Simulation summary

Al(CH3CH(CH2)CH3)(dmap) adsorbed on Al/Ni-terminated NiAl(110) (dmap: 1-dimethylamino-2-propoxide) was studied in rev-vdW-DF2, where its net Bader charge of the adsorbate equals 0.33 e, its ΔΦ_ads at an area of 1.64 nm² per adsorbate equals -1.22 eV and its highest adsorbate normal-mode frequency (harmonic approximation) equals 3069 cm^-1.
An N atom (bonded to 3 Ga at 1.87 to 1.88 Å; 3.6 Å from the defect's centre; 0.8 Å into the Al0.25Ga0.75N from the interface at the N face (000-1) of Al0.25Ga0.75N) at a Si dangling bond (backed by three N) (charge 0; spin moment 1 μB; 1.0 Å into the amorphous Si3N4 from the interface at the N face (000-1) of Al0.25Ga0.75N) in a stack of Si3N4 on the polar faces of Al0.25Ga0.75N was studied in PBEsol ΔSCF on HSE06 geometries (remark: atoms' shifts narrowly missed their lab check; one small model of the interface), where its N 1s binding-energy shift excluding final-state screening, vs. the same atom with no defect equals 0.01 eV and its N 1s ΔBE, final-state part (with defect minus without, same atom) equals -0.01 eV.
Within DFT-HSE06, interstitial O near the a-Al2O3/a-InGaZnO4 interface (5.0 Å into the amorphous Al2O3 from interface 2, bonded to 2 Al + 1 O at charge 0, bonded to 3 Al at charge -2) (remark: one site in one model; this method missed its lab check) is found to have a (0/-2) charge transition level above the VBM of amorphous InGaZnO4 of 2.13 eV, a trap depth below the conduction band of amorphous InGaZnO4, 0/-2 transition of 0.49 eV, a (0/-2) charge transition level above the VBM of amorphous Al2O3 of 1.83 eV and a trap depth below the conduction band of amorphous Al2O3, 0/-2 transition of 3.61 eV.
A Mn dopant on a Ga site in beta-Ga2O3 [C2/m, no. 12] (charge +1, spin 3/2, on the Ga site with 6 O at a mean 2.00 Å, about Cs symmetry, nucleus: Ga with 4 O at 1.82 to 1.89 Å, 3.31 Å from the atom with the most spin) was studied in DD-PBE0 on HSE06 geometries (remark: the isotropic part lacks core polarization), where its ⁶⁹Ga isotropic hyperfine coupling equals 6.91 MHz and its ⁶⁹Ga anisotropic hyperfine parameter b (A∥ = a + 2b) equals 0.87 MHz.